Simulation summary

crystal	functional	q_Bader(ads) [e]	work function shift on adsorption at 1 adsorbate per 1.02 nm² [eV]	highest harmonic vibrational frequency of the adsorbate [cm^-1]
CH2CNHC/Ru(0001) adsorption system	rev-vdW-DF2	-0.80	-0.64	3314